First-principles data

Q: What does vdW-DF-cx give for GaCuLa2Sb (space group No. 123)?
A: The density of states within about 0.2 eV of the Fermi energy is 0.701 states/eV per atom.

Task: estimate the r2SCAN+rVV10 result for SrCaFe4Ge4 (space group Cmmm).
Answer: density of states within about 0.2 eV of the Fermi energy 0.444 states/eV per atom, spin polarisation near the Fermi level 4.70 % and maximum site-projected spin moment 2.796 Bohr magnetons

Task: estimate the DFT-r2SCAN result for In2Mg6La (space group No. 123) (constrained to the SrMg6In2 lattice).
Answer: density of states within about 0.2 eV of the Fermi energy 0.387 states/eV per atom

Q: What does r2SCAN+rVV10 give for Al3CuLa (space group No. 107) (constrained to the LaAuAl3 lattice)?
A: The density of states within about 0.2 eV of the Fermi energy is 0.277 states/eV per atom.

Q: What does DFT-PBEsol give for InSr2O4 (space group No. 139)?
A: The density of states within about 0.2 eV of the Fermi energy is 1.044 states/eV per atom, the G_VRH is 43.22 GPa, the E_Hill is 113.2 GPa, the c11 is 179.5 GPa, the c12 is 39.33 GPa and the c13 is 63.94 GPa.

Task: estimate the DFT-r2SCAN result for Ga3SbN3As (space group No. 156).
Answer: density of states within about 0.2 eV of the Fermi energy 0.219 states/eV per atom

Task: estimate the DFT-r2SCAN result for WTaSiC3 (space group No. 156).
Answer: density of states within about 0.2 eV of the Fermi energy 0.351 states/eV per atom

Q: What does DFT-HSE06 give for RhW (space group No. 123)?
A: The density of states within about 0.2 eV of the Fermi energy is 0.336 states/eV per atom and the mean carrier speed at the Fermi energy is 10.23 10⁵ m/s.

Q: What does AM05 give for PdZrGeSi (space group No. 31)?
A: The density of states within about 0.2 eV of the Fermi energy is 0.261 states/eV per atom.

Q: What does DFT-HSE06 give for TiAl5 (space group C2/m) (on the lattice of NiAl5)?
A: The density of states within about 0.2 eV of the Fermi energy is 0.463 states/eV per atom.

Task: estimate the DFT-r2SCAN result for L12 AlPt3.
Answer: density of states within about 0.2 eV of the Fermi energy 0.651 states/eV per atom and mean carrier speed at the Fermi energy 4.017 10⁵ m/s

Q: What does AM05 give for La2NiSi (space group R3m)?
A: The density of states within about 0.2 eV of the Fermi energy is 0.663 states/eV per atom and the mean carrier speed at the Fermi energy is 3.000 10⁵ m/s.